Calculated properties

[PBEsol] hexagonal Ni₃In, (112̄0) biaxial strain, ε = +1.5%: lowest optical phonon at the zone centre (negative if imaginary) = 86.21 cm⁻¹
[r2SCAN] Ca₂ScC₃ [Immm, no. 71]: formation energy = 0.07 eV/atom